First-principles data

* θ-TaN(0001), with a full layer of NH in the places of the next N, surface N atom (bonded to 3 Ta, and to Ta of the adsorbate; 0.2 Å above the adsorbate-free surface's top heavy atom) beside the adsorbed product of the step N-TaCl4* + NH2 → N-TaCl3(NH2)* + Cl (earlier: TaCl5 binds at N-H and loses Cl as HCl), coverage 1.12 per nm²: r2SCAN+rVV10 (remark: an idealized termination; the product may have lower forms) minimum bond distance r_min(N–Ta) 2.18 Å, maximum N–Ta bond length 2.19 Å, substrate–adsorbate bond distance d(N–Ta) 1.89 Å